* K16Hg5Te8 (P4/mmm), (100)-oriented surface: r²SCAN+rVV10 (remark: may be polar) surface formation energy 0.33 J m⁻²
* Cr2Ta2O11 (R-3m), (0001)-oriented surface, no spin: r²SCAN+rVV10 surface formation energy 0.20 J m⁻²